DFT results

A (101)-oriented surface of ZnW₄Ta₅ (P4/mmm, tetragonal) (thickness t = 9.5 Å) was studied in HISS, where its average DOS within approximately ±0.2 eV of the Fermi level equals 0.409 states/eV per atom.

A neutral gallium antisite on the ruthenium site (GaRu) in Ga₂RuSc₄Mg (R3̄m, rhombohedral) (32-atom supercell) was studied in HSE06, where its average DOS within approximately ±0.4 eV of the Fermi level equals 0.316 states/eV per atom.

The (100) surface of Ru2PtCuAl2 (Cmmm) (8.3 Å film) was studied in mBEEF (remark: doubtful: it includes the strain energy of another functional's geometry), where its surface energy σ equals 2.26 J m-2.

A (111)-oriented surface of MoV (Fd3̄m, cubic) (thickness t = 10.5 Å) was studied in mBEEF, where its average DOS within approximately ±0.2 eV of the Fermi level equals 0.969 states/eV per atom.

Within r2SCAN0, CaSe (P6₃/mmc, hexagonal) is found to have a calculated bandgap of 3.53 eV. When CaSe (NaCl type, Fm-3m) is measured, the band gap is 3.85 eV (single crystal, 2 K, indirect, X conduction band to Γ valence band).

Within r2SCAN+SOC, HfY₂N₃ (I4/mmm, tetragonal) is found to have a calculated bandgap of 0.00 eV.

Hg substituting for Ga (next to 3 Pd, 2 Pt and 6 Ti) in Ti2PtPdGa2 (P-6m2) (6.25% Hg) was studied in SCAN+rVV10, where its average DOS within approximately ±0.4 eV of the Fermi level equals 0.607 states/eV per atom.

Within r2SCAN+D3(BJ), an ultrathin sheet of SnKFBr₂ (P2₁/m, monoclinic) (number of layers: 2) is found to have a valence band maximum below the vacuum level of 6.07 eV.

Within PBEsol, ordered KTa₀.₅Nb₀.₅O₃ (Fm3̄m, cubic) is found to have a Voigt–Reuss–Hill shear modulus of 123.9 GPa, a Hill Young's modulus EH of 307.0 GPa, an excess enthalpy over a mechanical mixture of Pm3̄m KTaO₃ and Pm3̄m KNbO₃ of 0.371 meV per atom, a ν_VRH of 0.239, a longitudinal acoustic velocity (polycrystalline average) of 7.836 km/s and a vt (polycrystal) of 4.592 km/s.

A neutral selenium vacancy (VSe) (3-fold site) in a sheet of Al₂Mg₂S₂Se₃ (36-atom simulation cell, with respect to the elemental phases) was studied in HSE06 (remark: doubtful: it includes the strain energy of another functional's geometry), where its ΔEf equals 4.29 eV.

A neutral phosphorus vacancy (VP) (next to 3 Cu) in CuAuCa₂P₂ (P6̄m2, hexagonal) (24-atom simulation cell, with respect to the elemental phases) was studied in HSE06 (remark: doubtful: it includes the strain energy of another functional's geometry), where its ΔEf equals 4.02 eV.

A (100)-oriented surface of Ag₂GeS₂Se (Cmc2₁, orthorhombic) (thickness t = 11.8 Å) was studied in r2SCAN, where its valence band maximum below the vacuum level equals 5.73 eV.

Mn₂GaLiO₆ (R3, rhombohedral) was studied in r2SCAN+rVV10, where its calculated largest energy gap near the Fermi level equals 1.340 eV and its calculated occupied-unoccupied gap equals 1.340 eV.

The (100) surface of Si7C (I-42m) (7.8 Å film) was studied in HISS, where its calculated Eg^dir equals 0.390 eV.

Hg8SeS3Te4 (C2) was studied in optPBE-vdW, where its cell volume per atom equals 32.6 A^3/atom.

Within HSE06, a (100)-oriented surface of Y₂NBi (P4/nmm, tetragonal) (thickness t = 11.3 Å) (remark: doubtful: it includes the strain energy of another functional's geometry) is found to have a surface energy σ of 1.09 J m-2.